Within LDA on r2SCAN geometries, the extrinsic stacking fault on (111) in AlP (F-43m) is found to have a change in electron potential energy across the fault in the direction of the cation face of 0.060 eV.